{"formula": "ZrNiSi", "sg": "P4/nmm, tetragonal", "case": "substitutional Al impurity at the Ni site, 1 in 8", "xc": "BLYP", "remark": "doubtful: it includes the strain energy of another functional's geometry", "energy of substitution [eV]": 0.40}
{"formula": "LuScTa2O8", "sg": "P2, monoclinic", "xc": "DFT-r2SCAN", "mean interatomic distance between tantalum and its 6 nearest neighbouring atoms [angstrom]": 2.009}
{"formula": "YNi2Ge", "sg": "P63/mmc, hexagonal", "xc": "HSEsol", "average DOS within approximately ±0.2 eV of the Fermi level [states/eV per atom]": 0.473}
{"formula": "Cs2CoS2F", "sg": "P-3m1, trigonal", "case": "neutral antisite Co on the S sublattice, 24-atom cell", "xc": "DFT-r2SCAN", "remark": "doubtful", "average nearest-neighbor outward relaxation at the defect site [angstrom]": 0.218, "maximum host-atom displacement [angstrom]": 0.332}
{"formula": "Hf2PtGa2", "sg": "C2/m", "case": "Zr substituting for Hf (10-fold site), 1 in 12", "xc": "DFT-r2SCAN", "average DOS within approximately ±0.4 eV of the Fermi level [states/eV per atom]": 0.571}
{"formula": "(11-20) Zr3NbAl2C2 surface", "sg": "P3m1, trigonal", "case": "6.5 Å film", "xc": "DFT-PBEsol", "work function Φ [eV]": 3.11}
{"formula": "4H-NbSe2", "sg": "P-6m2", "case": "Te substituting for Se (site 1 of 4), 12.5% Te", "xc": "rev-vdW-DF2", "average DOS within approximately ±0.4 eV of the Fermi level [states/eV per atom]": 0.775}
{"formula": "ordered Hf0.5Ti0.5Br3", "sg": "P-31m, trigonal", "case": "substitutional Se impurity at the Br site, 16.7% Se", "xc": "MS-PBEl", "average DOS within approximately ±0.4 eV of the Fermi level [states/eV per atom]": 0.068, "near-E_F spin polarization [%]": 30.08, "total spin magnetic moment of the cell [μ_B]": 1, "max. atomic spin moment m_s [μ_B]": 0.777}
{"formula": "(010) ScAgTe2O8 surface", "sg": "Cmmm, orthorhombic", "case": "10.7 Å film", "xc": "HSE03", "CBM depth below vacuum [eV]": 5.63}
{"formula": "In2PAs", "sg": "Pmn21", "case": "(100) surface, 8.5 Å film", "xc": "DFT-HSE06", "CBM depth below vacuum [eV]": 3.77}
{"formula": "Be2SiCN4", "sg": "I-4", "xc": "DFT-r2SCAN", "electron band mass [m₀]": 0.38}
{"formula": "FeF3", "sg": "I41/amd, tetragonal", "case": "substitutional Mn impurity at the Fe site, 1 in 8", "xc": "GAM", "remark": "doubtful: it includes the strain energy of another functional's geometry", "energy of substitution [eV]": -0.67}
{"formula": "Ba2SrGe6", "sg": "Immm, orthorhombic", "xc": "DFT-r2SCAN", "a-axis length [angstrom]": 4.768, "b [angstrom]": 7.060, "lattice parameter c [angstrom]": 16.37, "theoretical density [g/cm³]": 4.810, "average nearest-neighbour interatomic distance [angstrom]": 2.734, "shortest interatomic distance d_min [angstrom]": 2.422}
{"formula": "Ba2RuRhGe2", "sg": "P-4m2, tetragonal", "xc": "DFT-r2SCAN", "average DOS within approximately ±0.4 eV of the Fermi level [states/eV per atom]": 0.599}
{"formula": "RhNiCu2", "sg": "R-3m, rhombohedral", "case": "neutral missing Rh atom, 36-atom cell, from the pure elements", "xc": "DFT-PBEsol", "E_form [eV]": 1.41}
{"formula": "BiAsSe3", "sg": "R3m, rhombohedral", "case": "nanosheet, 1 layer", "xc": "mBEEF", "remark": "doubtful", "CBM depth below vacuum [eV]": 5.09}
{"formula": "(11-20) AuCrTe2 surface", "sg": "R-3m, rhombohedral", "case": "3.9 Å film", "xc": "DFT-r2SCAN", "average nearest-neighbour interatomic distance [angstrom]": 2.601, "distance between the top and bottom atomic planes of the slab [angstrom]": 2.452, "shortest interatomic distance d_min [angstrom]": 2.588}
{"formula": "Mg3HfTi2N6", "sg": "C2/m", "xc": "HSE12", "remark": "doubtful", "electron band mass [m₀]": 0.41}
{"formula": "(10-10) ordered Si0.5Sn0.5 surface", "sg": "P-3m1, trigonal", "case": "11.0 Å film, hydrogen-capped", "xc": "DFT (LDA)", "CBM depth below vacuum [eV]": 3.83}
{"formula": "Ca3Ni4Si4", "sg": "I-43m, cubic", "case": "neutral antisite Si on the Ni sublattice, 33-atom cell", "xc": "rMS-RPBEl", "average DOS within approximately ±0.4 eV of the Fermi level [states/eV per atom]": 0.448}
{"formula": "1T-PtSe2", "case": "substitutional Zr impurity at the Pt site, 1 in 9", "xc": "rev-vdW-DF2", "remark": "doubtful: it includes the strain energy of another functional's geometry", "energy of substitution [eV]": -2.07}
{"formula": "HgGeF6", "sg": "R-3, rhombohedral", "case": "neutral Li interstitial, 32-atom cell", "xc": "DFT-r2SCAN", "maximum host-atom displacement [angstrom]": 0.326}
{"formula": "MgYPd2", "sg": "P4/mmm, tetragonal", "case": "neutral missing Mg atom, 32-atom cell", "xc": "AM05", "average DOS within approximately ±0.4 eV of the Fermi level [states/eV per atom]": 0.425}
{"formula": "Hf2NiGeSi", "case": "thin film exposing the (010) face, about 8 Å thick (on the ordered crystal's own axes)", "xc": "SOGGA", "work function Φ [eV]": 4.35}